Simulation summary

According to MACE-MPA-0 (machine-learned potential), TaNb3P8 (P1) has a modulus of rigidity (Hill average) of 76.80 GPa, an E_Hill of 198.5 GPa, a highest phonon frequency at q = 0 for the cell used in the calculation of 368.0 cm-1, an alloy formation enthalpy from the C2/m parent compounds NbP2 and TaP2 of -5.256 meV per atom, a VRH Poisson's ratio of 0.292 and a longitudinal sound speed in the polycrystalline material of 6.521 km/s.
At the PET-OMAD-S (machine-learned potential) level, SrCaCu4Al6 (P6/mmm) shows a modulus of rigidity (Hill average) of 51.48 GPa, an E_Hill of 126.7 GPa, a c11 of 132.7 GPa, a c12 of 37.95 GPa, a c13 of 51.56 GPa and a c33 of 165.2 GPa.
At the rev-vdW-DF2 level, Ga5BN6 (P-62m) shows a modulus of rigidity (Hill average) of 47.49 GPa, an E_Hill of 122.0 GPa and a VRH Poisson's ratio of 0.285.
At the EAM (force field) level, Fe2Co7Al3 (Immm) shows a modulus of rigidity (Hill average) of 62.88 GPa, an E_Hill of 168.5 GPa, a highest phonon frequency at q = 0 for the cell used in the calculation of 359.9 cm-1, an alloy formation enthalpy from the Fm-3m parent compounds Fe3Al and Co3Al of -15.55 meV per atom, a VRH Poisson's ratio of 0.340 and a longitudinal sound speed in the polycrystalline material of 6.117 km/s.
According to PBEsol, In6AlP2As5 (R3m) has a modulus of rigidity (Hill average) of 29.16 GPa, an E_Hill of 75.36 GPa, a c11 of 105.2 GPa, a c12 of 41.27 GPa and a c13 of 34.28 GPa.
According to MACE-MPA-0 (machine-learned potential), ZnCo3Te4O12 (P-1) (remark: not the ground state) has a modulus of rigidity (Hill average) of 39.23 GPa, an E_Hill of 103.3 GPa, a highest phonon frequency at q = 0 for the cell used in the calculation of 643.8 cm-1, an alloy formation enthalpy from the Pnma parent compounds CoTeO3 and ZnTeO3 of 2.960 meV per atom, a VRH Poisson's ratio of 0.316 and a longitudinal sound speed in the polycrystalline material of 4.859 km/s.
At the SevenNet-l3i5 (machine-learned potential) level, sodium strontium orthoborate (C2/m) shows a modulus of rigidity (Hill average) of 31.93 GPa, an E_Hill of 83.48 GPa, a highest phonon frequency at q = 0 for the cell used in the calculation of 1213 cm-1, a VRH Poisson's ratio of 0.307, a longitudinal sound speed in the polycrystalline material of 5.565 km/s and a transverse wave speed cT in a polycrystalline solid of 2.935 km/s.
At the PET-OMat-S (machine-learned potential) level, In2Ga2N3As (Cm) shows a modulus of rigidity (Hill average) of 44.17 GPa, an E_Hill of 113.7 GPa, a VRH Poisson's ratio of 0.286, a Vickers hardness HV from an empirical formula of 6.670 GPa, a longitudinal sound speed in the polycrystalline material of 4.925 km/s and a transverse wave speed cT in a polycrystalline solid of 2.694 km/s.
According to PET-OMat-S (machine-learned potential), Ti2TaGe2 (P4/mbm) has a modulus of rigidity (Hill average) of 90.48 GPa, an E_Hill of 225.9 GPa, a c11 of 289.2 GPa, a c12 of 110.6 GPa, a c13 of 90.34 GPa and a c33 of 207.7 GPa.
According to PET-OMat-S (machine-learned potential), Rb3K2CuAs2 (R-3m) has a modulus of rigidity (Hill average) of 10.26 GPa, an E_Hill of 25.44 GPa, a c11 of 29.99 GPa, a c12 of 12.89 GPa, a c13 of 5.29 GPa and a c33 of 39.83 GPa.
At the r2SCAN level, Ag2In2S3O (Pm) shows a modulus of rigidity (Hill average) of 23.01 GPa, an E_Hill of 60.03 GPa, a VRH Poisson's ratio of 0.305, a longitudinal sound speed in the polycrystalline material of 3.794 km/s, a transverse wave speed cT in a polycrystalline solid of 2.011 km/s and a θD^el of 245.1 K.
At the SevenNet-l3i5 (machine-learned potential) level, Cd4FeOTe3Se (P1) shows a modulus of rigidity (Hill average) of 10.18 GPa, an E_Hill of 28.04 GPa, a highest phonon frequency at q = 0 for the cell used in the calculation of 323.9 cm-1, an alloy formation enthalpy from the I-4 parent compounds Cd4FeOSe4 and Cd4FeOTe4 of 4.092 meV per atom, a VRH Poisson's ratio of 0.378 and a longitudinal sound speed in the polycrystalline material of 3.014 km/s.
At the PET-OMat-S (machine-learned potential) level, Co4NiCu2 (C2/m) shows a modulus of rigidity (Hill average) of 78.18 GPa, an E_Hill of 204.3 GPa, a highest phonon frequency at q = 0 for the cell used in the calculation of 276.1 cm-1, an alloy formation enthalpy from the C2/m parent compounds Co5Cu2 and Ni5Cu2 of 4.198 meV per atom, a VRH Poisson's ratio of 0.307 and a longitudinal sound speed in the polycrystalline material of 5.589 km/s.
At the SevenNet-l3i5 (machine-learned potential) level, RuNi2Cu2Al5 (Amm2) shows a modulus of rigidity (Hill average) of 37.33 GPa, an E_Hill of 103.7 GPa, a VRH Poisson's ratio of 0.388, a longitudinal sound speed in the polycrystalline material of 5.726 km/s, a transverse wave speed cT in a polycrystalline solid of 2.446 km/s and a θD^el of 352.0 K.
At the PET-OMat-S (machine-learned potential) level, Cu4Si (I4/m) shows a modulus of rigidity (Hill average) of 40.86 GPa, an E_Hill of 111.7 GPa, a c11 of 188.5 GPa, a c12 of 113.8 GPa, a c13 of 121.5 GPa and a c33 of 165.1 GPa.
According to PET-MAD-S 1.6 (machine-learned potential), V4AgAuS8 (Cm) has a modulus of rigidity (Hill average) of 28.03 GPa, an E_Hill of 74.05 GPa, a highest phonon frequency at q = 0 for the cell used in the calculation of 482.2 cm-1, an alloy formation enthalpy from the Imm2 parent compounds V2AuS4 and V2AgS4 of -2.308 meV per atom, a VRH Poisson's ratio of 0.321 and a longitudinal sound speed in the polycrystalline material of 4.746 km/s.
At the SevenNet-0 (machine-learned potential) level, YTiF6 (Fm-3m) shows a modulus of rigidity (Hill average) of 28.00 GPa, an E_Hill of 75.10 GPa, a c11 of 195.1 GPa, a c12 of 20.66 GPa, a c44 of 9.82 GPa and a VRH Poisson's ratio of 0.341.
According to PET-OMat-S (machine-learned potential), Ti3FeN (Cmcm) has a modulus of rigidity (Hill average) of 78.66 GPa, an E_Hill of 206.4 GPa, a VRH Poisson's ratio of 0.312, a longitudinal sound speed in the polycrystalline material of 7.184 km/s, a transverse wave speed cT in a polycrystalline solid of 3.754 km/s and a θD^el of 535.9 K.
According to SevenNet-l3i5 (machine-learned potential), AuAg3In (R3m) has a modulus of rigidity (Hill average) of 7.64 GPa, an E_Hill of 22.18 GPa, a c11 of 86.09 GPa, a c12 of 77.18 GPa, a c13 of 65.54 GPa and a c33 of 106.6 GPa.
At the MACE-MPA-0 (machine-learned potential) level, Sn4SeS4 (I4/m) shows a modulus of rigidity (Hill average) of 16.75 GPa, an E_Hill of 45.02 GPa, a c11 of 76.79 GPa, a c12 of 30.36 GPa, a c13 of 30.25 GPa and a c33 of 99.66 GPa.
At the PET-MAD-S 1.6 (machine-learned potential) level, InBP2 (R3m) shows a modulus of rigidity (Hill average) of 44.74 GPa, an E_Hill of 115.0 GPa, a c11 of 132.6 GPa, a c12 of 43.09 GPa, a c13 of 63.41 GPa and a c33 of 238.2 GPa.
According to PET-MAD-S 1.6 (machine-learned potential), K2LaO6At (Fm-3m) has a modulus of rigidity (Hill average) of 45.71 GPa, an E_Hill of 118.7 GPa, a c11 of 215.1 GPa, a c12 of 39.64 GPa, a c44 of 28.61 GPa and a VRH Poisson's ratio of 0.298.
At the PBEsol level, In2CrAlO6 (R3) shows a modulus of rigidity (Hill average) of 92.17 GPa, an E_Hill of 237.2 GPa, a c11 of 354.1 GPa and a c12 of 160.1 GPa.
According to PET-OMAD-S (machine-learned potential), Nb2W6Mo3 (C2/m) has a modulus of rigidity (Hill average) of 95.93 GPa, an E_Hill of 255.8 GPa, a VRH Poisson's ratio of 0.333, a longitudinal sound speed in the polycrystalline material of 5.062 km/s, a transverse wave speed cT in a polycrystalline solid of 2.531 km/s and a θD^el of 336.2 K.
According to PET-OMat-S (machine-learned potential), Nb3Se12I (P4/mnc) has a modulus of rigidity (Hill average) of 7.28 GPa, an E_Hill of 18.42 GPa, a c11 of 14.80 GPa, a c12 of 9.36 GPa, a c13 of 3.59 GPa and a c33 of 73.13 GPa.
At the PET-OMat-S (machine-learned potential) level, Hf2Fe3Sn (P6_3/mmc) shows a modulus of rigidity (Hill average) of 62.91 GPa, an E_Hill of 162.1 GPa, a c11 of 235.6 GPa, a c12 of 52.88 GPa, a c13 of 81.03 GPa and a c33 of 253.4 GPa.
According to PET-OMat-S (machine-learned potential), Cu2MnSiS4 (I-42m) has a modulus of rigidity (Hill average) of 32.76 GPa, an E_Hill of 86.46 GPa, a c11 of 108.9 GPa, a c12 of 72.73 GPa, a c13 of 61.85 GPa and a c33 of 108.2 GPa.
At the SevenNet-0 (machine-learned potential) level, Hf2TaIr5 (Pbam) shows a modulus of rigidity (Hill average) of 29.12 GPa, an E_Hill of 84.22 GPa, a highest phonon frequency at q = 0 for the cell used in the calculation of 148.6 cm-1, an alloy formation enthalpy from the Pbam parent compounds Hf3Ir5 and Ta3Ir5 of -7.958 meV per atom, a VRH Poisson's ratio of 0.446 and a longitudinal sound speed in the polycrystalline material of 3.956 km/s.
According to MACE-MPA-0 (machine-learned potential), SnSiO4 (C2221) has a modulus of rigidity (Hill average) of 19.84 GPa, an E_Hill of 44.30 GPa, a VRH Poisson's ratio of 0.116, a longitudinal sound speed in the polycrystalline material of 3.748 km/s, a transverse wave speed cT in a polycrystalline solid of 2.470 km/s and a θD^el of 307.5 K.
At the PET-OMat-S (machine-learned potential) level, Hf4AuS8 (F-43m) shows a modulus of rigidity (Hill average) of 22.16 GPa, an E_Hill of 59.79 GPa, a c11 of 83.71 GPa, a c12 of 57.28 GPa, a c44 of 31.32 GPa and a VRH Poisson's ratio of 0.349.
At the PET-OMat-S+D3(BJ) (machine-learned potential) level, Mg2Zn2Te3Se (Pm) shows a modulus of rigidity (Hill average) of 15.93 GPa, an E_Hill of 42.73 GPa, a highest phonon frequency at q = 0 for the cell used in the calculation of 297.1 cm-1, an alloy formation enthalpy from the Pm parent compounds MgZnTe2 and MgZnSe2 of 4.477 meV per atom, a VRH Poisson's ratio of 0.342 and a longitudinal sound speed in the polycrystalline material of 3.792 km/s.
At the HSE06 level, BST50 (R3m) (remark: doubtful: two programs disagree under PBEsol) shows a modulus of rigidity (Hill average) of 57.01 GPa, an E_Hill of 148.5 GPa, a VRH Poisson's ratio of 0.302, a longitudinal sound speed in the polycrystalline material of 6.000 km/s, a transverse wave speed cT in a polycrystalline solid of 3.195 km/s and a θD^el of 459.3 K.